First-principles data

- Nb<sub>3</sub>AsP<sub>2</sub> (#44): DFT (PBE) density of states within about 0.4 eV of the Fermi level 0.286 states/eV per atom